{"formula": "AgAu5", "sg": "Cmmm", "case": "ε = +1% along [010], all other strain components zero", "xc": "HSE06", "density of states within about 0.2 eV of the Fermi energy [states/eV per atom]": 0.224}
{"formula": "CuSnTi2", "sg": "P4/mmm", "xc": "PBEsol", "enthalpy of formation [eV per atom]": -0.29}
{"formula": "Al3Ni2Ti", "sg": "P-3m1", "xc": "HSE06", "mean atomic volume [Å^3/atom]": 13.4}
{"formula": "AlCoIrZr", "sg": "F-43m", "case": "+1.2% (001) biaxial strain", "xc": "PBEsol+DMFT", "long-time d-shell moment in the paramagnet (maximum over sites) [μ_B]": 0.766, "instantaneous d-shell moment (maximum over sites) [μ_B]": 1.543, "QP mass enhancement": 2.399}